Calculated properties

compound & theory & remark & result \\
\hline
amorphous Hf$_{23.3}$Al$_{8.8}$Sc$_{3.2}$O$_{64.7}$ & r2SCAN+rVV10 & a learned potential made the glass & mass density 7.721 g/cc; E 148 GPa; mean cation coordination number 5.92; average bond length 2.047 Å; E$_{form}$ -3.61 eV atom⁻¹ \\
amorphous Si$_{26.7}$B$_{14.4}$O$_{27.1}$N$_{31.8}$ & r2SCAN+rVV10 & a learned potential made the glass & mass density 2.516 g/cc; E 135 GPa; mean cation coordination number 3.62; average bond length 1.623 Å; E$_{form}$ -1.74 eV atom⁻¹ \\
amorphous Al50Hf37Ta13 oxide & r2SCAN+rVV10 & a learned potential made the glass & mass density 6.629 g/cc; E 147 GPa; mean cation coordination number 5.43; average bond length 1.961 Å; E$_{form}$ -3.39 eV atom⁻¹ \\
amorphous antimony-tellurium (26 at.% Sb and 74 at.% Te) & r2SCAN+rVV10 & a learned potential made the glass & mass density 5.905 g/cc; E 21.7 GPa; average coordination number Z 2.61; average bond length 2.913 Å; E$_{form}$ 0.0377 eV atom⁻¹ \\
amorphous Zr$_{24.9}$Bi$_{10.2}$O$_{65}$ & r2SCAN+rVV10 & a learned potential made the glass & mass density 6.564 g/cc; E 106 GPa; mean cation coordination number 6.23; average bond length 2.186 Å; E$_{form}$ -3.05 eV atom⁻¹ \\
amorphous Si64B24Al7Ti5 oxide & r2SCAN+rVV10 & a learned potential made the glass & mass density 2.228 g/cc; E 56.8 GPa; mean cation coordination number 3.78; average bond length 1.589 Å; E$_{form}$ -2.90 eV atom⁻¹ \\
amorphous Zr$_{20.8}$Sc$_{12.8}$Sr$_{2.9}$O$_{63.6}$ & r2SCAN+rVV10 & a learned potential made the glass & mass density 4.857 g/cc; E 129 GPa; mean cation coordination number 6.32; average bond length 2.165 Å; E$_{form}$ -3.69 eV atom⁻¹ \\
amorphous Al50Mg21Si18K11 oxide & r2SCAN+rVV10 & a learned potential made the glass & mass density 2.776 g/cc; E 98.9 GPa; mean cation coordination number 4.75; average bond length 2.030 Å; E$_{form}$ -3.06 eV atom⁻¹ \\
a-SiO$_2$-ZrO$_2$ (molar ratio 86:14) & r2SCAN+rVV10 & a learned potential made the glass & mass density 2.528 g/cc; E 63.6 GPa; mean cation coordination number 4.13; average bond length 1.684 Å; E$_{form}$ -3.03 eV atom⁻¹ \\
amorphous Si$_{17.5}$La$_{10.5}$Hf$_{7}$O$_{64.9}$ & r2SCAN+rVV10 & a learned potential made the glass & mass density 5.002 g/cc; E 87.5 GPa; mean cation coordination number 5.37; average bond length 2.090 Å; E$_{form}$ -3.38 eV atom⁻¹ \\
amorphous Hf$_{18.3}$Zr$_{11.9}$La$_{3.7}$O$_{66}$ & r2SCAN+rVV10 & a learned potential made the glass & mass density 7.521 g/cc; E 119 GPa; mean cation coordination number 6.36; average bond length 2.156 Å; E$_{form}$ -3.71 eV atom⁻¹ \\
amorphous Bi$_{20.8}$La$_{19.2}$O$_{60}$ & r2SCAN+rVV10 & a learned potential made the glass & mass density 7.171 g/cc; E 53.9 GPa; mean cation coordination number 5.47; average bond length 2.365 Å; E$_{form}$ -2.44 eV atom⁻¹ \\
amorphous iron-boron-phosphorus (81 at.% Fe, 10 at.% B and 9 at.% P) & DFT (r2SCAN) & a learned potential made the glass & mass density 7.239 g/cc; average coordination number Z 12.2; average bond length 2.516 Å; E$_{form}$ -0.0206 eV atom⁻¹ \\
amorphous Ge31As19Te28Se22 & r2SCAN+rVV10 & a learned potential made the glass & mass density 4.963 g/cc; E 22.5 GPa; average coordination number Z 2.82; average bond length 2.529 Å; E$_{form}$ -0.00910 eV atom⁻¹ \\
amorphous As35Se65 & r2SCAN+rVV10 & a learned potential made the glass & mass density 4.416 g/cc; E 15.2 GPa; average coordination number Z 2.36; average bond length 2.420 Å; E$_{form}$ -0.0276 eV atom⁻¹ \\
amorphous antimony-tellurium-selenium (19 at.% Sb, 5 at.% Te and 76 at.% Se) & r2SCAN+rVV10 & a learned potential made the glass & mass density 4.853 g/cc; E 16.6 GPa; average bond length 2.540 Å; E$_{form}$ -0.0263 eV atom⁻¹ \\